First-principles data

Crystal, Space group, System, Functional, Density of electronic states g(E) within roughly 0.2 eV on either side of the Fermi level [states/eV per atom]
tungsten chromium boride WCrB, "Immm, #71", "(100) slab, 9.1 Å thick", r2SCAN meta-GGA, 0.619